DFT results

Compound; Symmetry; System; Functional; Remark; Result; expt.
Ca2MgRh2; #12; -; r2SCAN meta-GGA; -; theoretical energy band gap 0.00 eV; -
chalcopyrite CuInS2; #122; indium-site arsenic (As(In)), 1/8 substitution; DFT (PBEsol); -; substitutional energy 1.99 eV; -
Mn3Ir3Co3PbSi2; Imm2; -; DFT (PBEsol); -; average distance from Si to its 8 nearest neighbors 2.500 Å; -
Zn3SSe2; Cm; neutral Se vacancy (site 4 of 4), 36-atom cell; HSE06 hybrid DFT; -; "average nearest-neighbor outward relaxation at the defect site -0.288 Å; maximum host-atom displacement 0.586 Å"; -
Ta2NbVN4; #187; nitrogen-site carbon (C(N)) (next to 3 Ta and 3 V), 1/16 substitution; r2SCAN meta-GGA; -; substitutional energy 1.81 eV; -
CaCoO2; #65; -; SCAN+rVV10; -; net spin moment 0.75 Bohr magnetons per atom; -
CaGe2; #164; neutral calcium-site vacancy (V(Ca)) (8-fold site), 36-atom supercell, Ge-rich conditions; HSE06 hybrid DFT; doubtful: it includes the strain energy of another functional's geometry; ΔE_f 1.23 eV; -
CdHgZn2Se4; #25; neutral zinc-site vacancy (V(Zn)), 32-atom simulation cell; r2SCAN meta-GGA; -; "average nearest-neighbor outward relaxation at the defect site -0.102 Å; maximum host-atom displacement 0.159 Å"; -
PtPdTe2Se2; Pc; Br substituting for Te (next to 1 Pd, 2 Pt and 1 Se), 1 in 8; DFT (PBEsol); doubtful; substitutional energy 0.34 eV; -
V2CoGa; P4/mmm; neutral Co-on-Ga antisite, 32-atom cell; SOGGA11; -; electronic DOS in a window of about ±0.4 eV centered on the Fermi energy 1.207 states/eV per atom; -
V4ZnGeC2; P-6m2; -; DFT (PBEsol); -; bulk modulus K 186 GPa; -
FeNb2O6 (001); #12; thickness t = 6.0 Å; HSE06 hybrid DFT; -; theoretical energy band gap 3.03 eV; bulk FeNb2O6 (columbite, Pbcn): optical gap = 2.08 eV (Fe2+ to Nb5+ charge-transfer transition)
La2Pt2SbP; #156; -; PET-OMat-S (machine-learned potential); -; lowest zone-center optical phonon frequency (negative if imaginary) 54.83 cm-1; -
Lu2ScAlO6; #12; scandium-site titanium (Ti(Sc)), 1/4 substitution; r2SCAN+D3(BJ)-ATM; -; "theoretical largest energy gap near the Fermi level 3.373 eV; theoretical ε(lowest unoccupied) − ε(highest occupied) 0.898 eV"; -
CuBSSe; #24; sulfur-site bromine (Br(S)), 1/8 substitution; r2SCAN meta-GGA; -; "theoretical largest energy gap near the Fermi level 0.919 eV; theoretical ε(lowest unoccupied) − ε(highest occupied) 0.000 eV"; -
TiV13Co2; #8; short dopant–dopant distance; r2SCAN meta-GGA; doubtful: the cells may differ in a second way, such as a distortion that only some of them made, so their differences needn't come from the stated change; pairwise interaction energy ΔE_int (positive = repulsive) -0.400 eV; -
Ni6AgBi; #123; -; DFT-LDA; doubtful; net spin moment 0.12 Bohr magnetons per atom; -
LaScGa2; #225; -; r2SCAN meta-GGA; -; "cell parameter a 7.147 Å; ρ 5.883 g/cc; mean nearest-neighbour distance 3.095 Å; shortest interatomic distance 3.095 Å"; -
K2PdF3Cl; #38; neutral antisite chlorine on the palladium sublattice (Cl(Pd)), 28-atom simulation cell; r2SCAN meta-GGA; -; "average nearest-neighbor outward relaxation at the defect site 0.307 Å; maximum host-atom displacement 0.649 Å"; -
Sr2ZrTiO6; #12; strontium-site silver (Ag(Sr)), 1/6 substitution; r2SCAN meta-GGA; -; "net spin magnetisation per cell 1 μ_B; maximum site-projected spin moment 0.370 μ_B"; -
CaLa2AgAu5; #38; -; vdW-DF2; doubtful: it includes the strain energy of another functional's geometry; formation energy referenced to the P6/mmm phases of CaLa2Ag6 and CaLa2Au6 -14.24 meV/atom; -
ScRhSi3 (100); #65; thickness t = 5.9 Å; DFT (PBEsol); -; theoretical energy band gap 0.00 eV; -
InAlAsSb (11-20); #160; thickness t = 8.6 Å; HSE06 hybrid DFT; -; theoretical minimum direct band gap 1.749 eV; -
rhombohedral BiAlO3; #161; bismuth-site cadmium (Cd(Bi)), 1/8 substitution; HSE06 hybrid DFT; -; theoretical largest energy gap near the Fermi level 4.245 eV; -
CsMgBi (100); #129; thickness t = 12.5 Å; DFT (PBEsol); -; electron affinity (EA) 2.79 eV; -
LaRhAsF (101); #129; thickness t = 10.9 Å; rVV10; -; theoretical energy band gap 0.00 eV; -
MoWIr2Rh6Ni6; #121; -; DFT (PBEsol); -; "electronic DOS in a window of about ±0.4 eV centered on the Fermi energy 1.377 states/eV per atom; spin polarisation of the electronic states near the Fermi level -2.44 %; maximum site-projected spin moment 0.182 μ_B; formation energy referenced to the P-4m2 phases of MoIrRh3Ni3 and WIrRh3Ni3 -0.198 meV/atom"; -
Ca; -; slab model of the (0001) surface, roughly 13 angstroms thick; DFT-LDA; -; electronic DOS in a window of about ±0.2 eV centered on the Fermi energy 1.532 states/eV per atom; -
Sc6ZrSe8; #139; neutral selenium-site vacancy (V(Se)) (5-fold site), 30-atom simulation cell; optPBE-vdW; -; electronic DOS in a window of about ±0.4 eV centered on the Fermi energy 0.575 states/eV per atom; -
Ta4VMn5; #123; -; DFT (PBEsol); -; lowest zone-center optical phonon frequency (negative if imaginary) 50.99 cm-1; -
Ba2TiO4; #14; titanium-site rhodium (Rh(Ti)), 1/4 substitution; HSE06 hybrid DFT; -; substitutional energy 9.29 eV; -
Mg4Rh2AuCu; #166; neutral magnesium-site vacancy (V(Mg)) (14-fold site), 32-atom cell, chemical potentials of the pure elements; HSE06 hybrid DFT; doubtful: it includes the strain energy of another functional's geometry; ΔE_f 2.41 eV; -